Ag6 Cl1 F3 Mo2 O7 (P3m1), substitutional sulfur on the oxygen site (site 2 of 3), substitution level 1/14
functional: DD-r2SCANH
theoretical largest spacing between adjacent energy levels near the Fermi level: 3.005 eV
theoretical occupied-unoccupied gap: 3.005 eV

Ba2 O3 Zn1 (C2/c), substitutional calcium on the barium site (site 1 of 2), substitution level 1/8
functional: DFT-PBEsol
theoretical largest spacing between adjacent energy levels near the Fermi level: 2.840 eV
theoretical occupied-unoccupied gap: 2.840 eV